- a-GeTeSeS (atomic ratio Ge:Te:Se:S = 32:21:28:19): r2SCAN+rVV10 (remark: a learned potential made the glass; this method failed its lab check; its conductivities tend to be low) AF thermal conductivity at 300 K 0.139 W/m-K, thermal diffusivity α at 300 K 0.111 mm²/s
- amorphous Hf oxynitride with 39% N: r2SCAN+rVV10 (remark: a learned potential made the glass; this method failed its lab check; its conductivities tend to be low) AF thermal conductivity at 300 K 0.832 W/m-K, thermal diffusivity α at 300 K 0.335 mm²/s
- a-Hf–Lu–Al–O–N (29.3 at.% Hf, 6.4 at.% Lu, 4.4 at.% Al, 29.9 at.% O and 29.9 at.% N): r2SCAN+rVV10 (remark: a learned potential made the glass; this method failed its lab check; its conductivities tend to be low) AF thermal conductivity at 300 K 0.763 W/m-K, thermal diffusivity α at 300 K 0.317 mm²/s
- a-GeTeS (atomic ratio Ge:Te:S = 5:45:50): r2SCAN+rVV10 (remark: a learned potential made the glass; this method failed its lab check; its conductivities tend to be low) AF thermal conductivity at 300 K 0.145 W/m-K, thermal diffusivity α at 300 K 0.115 mm²/s
- a-Si21.4Sr9Al7.1O62.5: r2SCAN+rVV10 (remark: a learned potential made the glass; this method failed its lab check; its conductivities tend to be low) AF thermal conductivity at 300 K 0.747 W/m-K, thermal diffusivity α at 300 K 0.403 mm²/s
- a-Sn21.2Zn7.4Ga5.2Al3.4O62.8: r2SCAN+rVV10 (remark: a learned potential made the glass; this method failed its lab check; its conductivities tend to be low) AF thermal conductivity at 300 K 0.791 W/m-K, thermal diffusivity α at 300 K 0.317 mm²/s
- a-Hf30.2Al3.7O66: r2SCAN+rVV10 (remark: a learned potential made the glass; this method failed its lab check; its conductivities tend to be low) AF thermal conductivity at 300 K 0.833 W/m-K, thermal diffusivity α at 300 K 0.329 mm²/s
- a-Si–Al–O–N (33.4 at.% Si, 4.6 at.% Al, 39.1 at.% O and 23 at.% N): r2SCAN+rVV10 (remark: a learned potential made the glass; this method failed its lab check; its conductivities tend to be low) AF thermal conductivity at 300 K 1.09 W/m-K, thermal diffusivity α at 300 K 0.559 mm²/s
- a-AgSiTeSe (atomic ratio Ag:Si:Te:Se = 15:21:56:8): r2SCAN+rVV10 (remark: a learned potential made the glass; this method failed its lab check; its conductivities tend to be low) AF thermal conductivity at 300 K 0.145 W/m-K, thermal diffusivity α at 300 K 0.113 mm²/s
- a-Ti27.4Hf3.7Bi2.7O66.2: r2SCAN+rVV10 (remark: a learned potential made the glass; this method failed its lab check; its conductivities tend to be low) AF thermal conductivity at 300 K 1.03 W/m-K, thermal diffusivity α at 300 K 0.395 mm²/s
- amorphous La70Ta30 oxide: r2SCAN+rVV10 (remark: a learned potential made the glass; this method failed its lab check; its conductivities tend to be low) AF thermal conductivity at 300 K 0.710 W/m-K, thermal diffusivity α at 300 K 0.323 mm²/s
- amorphous Hf65Pb25Si10 oxide: r2SCAN+rVV10 (remark: a learned potential made the glass; this method failed its lab check; its conductivities tend to be low) AF thermal conductivity at 300 K 0.602 W/m-K, thermal diffusivity α at 300 K 0.269 mm²/s
- amorphous Ge23In5Te72: r2SCAN+rVV10 (remark: a learned potential made the glass; this method failed its lab check; its conductivities tend to be low) AF thermal conductivity at 300 K 0.127 W/m-K, thermal diffusivity α at 300 K 0.110 mm²/s
- a-InSbSeS (atomic ratio In:Sb:Se:S = 9:27:54:10): r2SCAN+rVV10 (remark: a learned potential made the glass; this method failed its lab check; its conductivities tend to be low) AF thermal conductivity at 300 K 0.172 W/m-K, thermal diffusivity α at 300 K 0.127 mm²/s
- amorphous Al70Zr24Si6 oxynitride with 50% N: r2SCAN+rVV10 (remark: a learned potential made the glass; this method failed its lab check; its conductivities tend to be low) AF thermal conductivity at 300 K 1.18 W/m-K, thermal diffusivity α at 300 K 0.494 mm²/s
- amorphous In85Mg15 oxide: r2SCAN+rVV10 (remark: a learned potential made the glass; this method failed its lab check; its conductivities tend to be low) AF thermal conductivity at 300 K 0.766 W/m-K, thermal diffusivity α at 300 K 0.309 mm²/s